Calculated properties

Within DFT (r2SCAN), Al on Sn's site next to N on O's site in rutile SnO2 in P42/mnm (charge +4, C1 symmetry, local vibrational mode: the highest of 6 found about its light atoms) (remark: the defect has a further local mode, which wasn't calculated) is found to have a share of the mode's kinetic energy (on the defect's N) of 0.51, a share of the mode's kinetic energy (on an O 1.26 Å from the defect's N) of 0.34, a share of the mode's kinetic energy (on an O 1.27 Å from the defect's N) of 0.14 and an angle of the motion from the c axis (for the defect's N) of 49 degrees.
The H–Mg complex (H_i–Mg_Al) in rhombohedral perovskite lanthanum aluminum oxide (charge -2, C1 symmetry, local vibrational mode: the 3rd highest of 3) was studied in DFT (r2SCAN) (remark: may depend on the cell's size and k-points), where its share of the mode's kinetic energy (on the defect's H) equals 0.92, its share of the mode's kinetic energy (on an O 2.04 Å from the defect's H, the higher in share of 2 such) equals 0.04, its share of the mode's kinetic energy (on an O 2.04 Å from the defect's H, the lower in share of 2 such) equals 0.02 and its angle of the motion from the c axis (for the defect's H) equals 35 degrees.
The Ga–B complex (Ga_Mg–B_Mg) in cubic magnesia (MgO) in Fm-3m (charge +2, Cs symmetry, local vibrational mode: the 4th highest of 4) was studied in DFT (r2SCAN), where its share of the mode's kinetic energy (on the defect's B) equals 0.57, its share of the mode's kinetic energy (on an O 1.41 Å from the defect's B, the highest in share of 3 such) equals 0.08, its share of the mode's kinetic energy (on an O 1.41 Å from the defect's B, the 2nd highest in share of 3 such) equals 0.08, its share of the mode's kinetic energy (on an O 1.41 Å from the defect's B, the 3rd highest in share of 3 such) equals 0.08 and its angle of the motion from a ⟨111⟩ direction (for the defect's B) equals 0 degrees.
Within DFT (r2SCAN), Ca on Y's site next to interstitial H in cubic Y2O3 in Ia-3 (charge 0, C1 symmetry, local vibrational mode: the highest of 3, mainly a stretch of O-H) is found to have a share of the mode's kinetic energy (on the defect's H) of 0.94, a share of the mode's kinetic energy (on an O 0.98 Å from the defect's H) of 0.06 and an angle of the motion from a ⟨111⟩ direction (for the defect's H) of 7 degrees.